Calculated properties

| crystal | case | theory | remark | result |
|---|---|---|---|---|
| diamond(100)-(2×1), with one H on each dimer atom, after adsorbing 15.8 O per nm² | reaction H2O(g) → O(surface) + H2(g), 1.01 nm² supercell | HSE06//r²SCAN+rVV10 | r2SCAN+rVV10 missed its lab check on metals | mean reaction energy (from zero up to this coverage) 1.03 eV |
| interfacial Sn in the Ru(0001)/Ti(0001) coincidence cell | one impurity atom per 1.01 nm², near-coincidence match of 16:13 surface cells, in-plane rotation 13.9°, misfit accommodated by straining the titanium 2.2% and 2.2% | RPBE | the same calculation in r2SCAN missed its lab check; an idealized interface, with no sites tried inside the Ti; the conductor would break within itself first | Rice-Wang change in the work of separation per solute atom (negative if embrittling) (solute on the Ru fracture surface) -1.79 eV |
| rutile (TiO2) | Ni dopant on a Ti site, net spin moment: 1 μB for charge -1, 2 μB for charge -2 | r2SCAN | depends on the cell's size; such values missed their lab check | relaxation energy (charge -1, from the geometry of charge -2) 0.84 eV; Huang Rhys factor (charge -1, from the geometry of charge -2) 16; effective phonon energy (charge -1, along the -1/-2 configuration coordinate) 43 meV; relaxation energy (charge -2, from the geometry of charge -1) 0.95 eV; Huang Rhys factor (charge -2, from the geometry of charge -1) 18; effective phonon energy (charge -2, along the -1/-2 configuration coordinate) 44 meV |
| polar orthorhombic (Pca21) HfO2 with Sc on 3.12% of the cation sites and P on 3.12% of the cation sites | stress-free, one quasi-random Hf30ScPO64 cell, single domain, axis 1 the long one and 3 along the polarization as counted from fluorite | r2SCAN | not checked against measurements | piezoelectric constant e33 -1.19 C/m²; piezoelectric constant e31 -2.07 C/m²; piezoelectric constant e32 -1.55 C/m²; piezoelectric constant e15 -0.30 C/m²; piezoelectric constant e24 0.59 C/m² |
| Ga_Zn-doped Zn2SnO4 (P4122) at 12.5% site fraction, 3.1×10²¹ Ga/cm³ | periodically repeated neutral dopants, site with 6 O neighbors and point symmetry 2, r2SCAN lattice constants of the pristine host, no SOC | LAK on r²SCAN geometries | not checked against measurements; another form is close in energy, and other methods may prefer it | Fermi level above the conduction band edge 1.909 eV |
| CH2C* dissociation to CHC* + H* at the (100) surface of rhodium | - | r²SCAN+rVV10//rev-vdW-DF2 | not checked against measurements | reaction energy (each species adsorbed separately) -0.25 eV |
| gas-phase addition Ta((CH3)3CN)(N(CH3)2)3 + HCl → Ta((CH3)3CNH)(N(CH3)2)3Cl | - | PW6B95-D3(BJ)//ωB97X-D3(BJ) | not checked against measurements | reaction enthalpy at 298 K -145.2 kJ/mol |
| amorphous Ga-Zn-O with Ga:Zn = 1:2 | O atom (neighbours Zn at 1.95 Å (which has 3 O), Zn at 1.99 Å (4 O), Ga at 2.06 Å (5 O), Zn at 2.11 Å (5 O); 2.63 Å from the defect) at an O vacancy (charge +2; the missing O was bonded to 4 Zn; nearest metals Zn at 2.2 Å, Zn at 2.6 Å, Zn at 2.8 Å, Ga at 3.1 Å and Zn at 3.3 Å) | HSE06 on r²SCAN geometries | such values missed their lab check; a learned potential made the glass; includes a lasting rearrangement of the glass; the sign means little, as η is near 1 | quadrupole coupling C_Q of ¹⁷O 2.42 MHz; field-gradient asymmetry η 0.94 |